Computed values

Y3Ni2Zn4 (C2/m) / DFT (r2SCAN) / permittivity at 633 nm (ε1) -9.1 / permittivity at 633 nm (ε2) 14
LaIr6Si4 (P-6m2) / DFT (r2SCAN) / permittivity at 633 nm (ε1) 13 / permittivity at 633 nm (ε2) 18
orthorhombic Zr<sub>4</sub>PdN<sub>2</sub> (#63) / DFT (r2SCAN) / permittivity at 633 nm (ε1) 0.23 / permittivity at 633 nm (ε2) 17
cubic MgRuPtAl (#216) / DFT (r2SCAN) / permittivity at 633 nm (ε1) -1.8 / permittivity at 633 nm (ε2) 18
orthorhombic Ti<sub>2</sub>RhIr<sub>5</sub> (#55) / DFT (r2SCAN) / permittivity at 633 nm (ε1) 21 / permittivity at 633 nm (ε2) 38
monoclinic Ag<sub>2</sub>TeSe (#8) / r²SCAN+rVV10 / permittivity at 633 nm (ε1) 9.0 / permittivity at 633 nm (ε2) 7.2
hexagonal RuB (#194) / DFT (r2SCAN) / permittivity at 633 nm (ε1) 17 / permittivity at 633 nm (ε2) 9.8
Zr2Cu (I4/mcm) / DFT (r2SCAN) / permittivity at 633 nm (ε1) -9.9 / permittivity at 633 nm (ε2) 19
monoclinic Sc<sub>3</sub>HfTi<sub>2</sub>N<sub>6</sub> (#12) / DFT (r2SCAN) / permittivity at 633 nm (ε1) -1.4 / permittivity at 633 nm (ε2) 2.0
orthorhombic YbNiGa (#62) / DFT (r2SCAN) / permittivity at 633 nm (ε1) -4.1 / permittivity at 633 nm (ε2) 17
tetragonal NbPd<sub>9</sub>Sb<sub>2</sub> (#123) / DFT (r2SCAN) / permittivity at 633 nm (ε1) -1.2 / permittivity at 633 nm (ε2) 31
monoclinic La<sub>4</sub>RhPtAu<sub>2</sub> (#10) / DFT (r2SCAN) / permittivity at 633 nm (ε1) -18 / permittivity at 633 nm (ε2) 15
tetragonal LaCuAs<sub>2</sub> (#129) / DFT (r2SCAN) / permittivity at 633 nm (ε1) 6.4 / permittivity at 633 nm (ε2) 10
SrBiAuSe3 (P21/m) / r²SCAN+rVV10 / permittivity at 633 nm (ε1) 13 / permittivity at 633 nm (ε2) 4.1
Ba3PdIn3Sn2 (P-62m) / DFT (r2SCAN) / permittivity at 633 nm (ε1) -3.7 / permittivity at 633 nm (ε2) 17
tetragonal Ba<sub>2</sub>Ni<sub>4</sub>Ga<sub>3</sub>Si (#115) / DFT (r2SCAN) / permittivity at 633 nm (ε1) -7.0 / permittivity at 633 nm (ε2) 12
monoclinic SrAuSn (#12) / DFT (r2SCAN) / permittivity at 633 nm (ε1) 4.9 / permittivity at 633 nm (ε2) 19
LaPd4Ga8 (I4/mmm) / DFT (r2SCAN) / permittivity at 633 nm (ε1) -4.7 / permittivity at 633 nm (ε2) 27
orthorhombic Mg<sub>6</sub>PdIn<sub>5</sub> (#65) / DFT (r2SCAN) / permittivity at 633 nm (ε1) -21 / permittivity at 633 nm (ε2) 23
cubic CuCoCr<sub>4</sub>S<sub>8</sub> (#216) / DFT (r2SCAN) / permittivity at 633 nm (ε1) 7.5 / permittivity at 633 nm (ε2) 3.4
Ca3Rh7Ga2 (R-3m) / DFT (r2SCAN) / permittivity at 633 nm (ε1) -13 / permittivity at 633 nm (ε2) 21
trigonal Ag<sub>4</sub>Zn<sub>7</sub>Ga (#164) / DFT (r2SCAN) / permittivity at 633 nm (ε1) -27 / permittivity at 633 nm (ε2) 18
Zr2IrGa (P21/m) / DFT (r2SCAN) / permittivity at 633 nm (ε1) 3.1 / permittivity at 633 nm (ε2) 22
orthorhombic Au<sub>4</sub>BiSb (#38) / DFT (r2SCAN) / permittivity at 633 nm (ε1) -10 / permittivity at 633 nm (ε2) 24
orthorhombic SrZr<sub>5</sub>N<sub>7</sub> (#63) / DFT (r2SCAN) / permittivity at 633 nm (ε1) 5.9 / permittivity at 633 nm (ε2) 0.98
Co3CuN (Pm-3m) / DFT (r2SCAN) / permittivity at 633 nm (ε1) 6.4 / permittivity at 633 nm (ε2) 25
orthorhombic Y<sub>3</sub>ZnTe<sub>2</sub> (#71) / r²SCAN+rVV10 / permittivity at 633 nm (ε1) 0.87 / permittivity at 633 nm (ε2) 9.2
tetragonal SrRuZnP (#129) / DFT (r2SCAN) / permittivity at 633 nm (ε1) -2.9 / permittivity at 633 nm (ε2) 13
orthorhombic CaPt<sub>5</sub>P<sub>2</sub> (#71) / DFT (r2SCAN) / permittivity at 633 nm (ε1) 2.0 / permittivity at 633 nm (ε2) 17
tetragonal Zr<sub>2</sub>IrSi<sub>2</sub> (#127) / DFT (r2SCAN) / permittivity at 633 nm (ε1) 17 / permittivity at 633 nm (ε2) 21
CaRuCu (Imma) / DFT (r2SCAN) / permittivity at 633 nm (ε1) -4.6 / permittivity at 633 nm (ε2) 22
Ta3CoAl2C (Fd-3m) / DFT (r2SCAN) / permittivity at 633 nm (ε1) 2.4 / permittivity at 633 nm (ε2) 25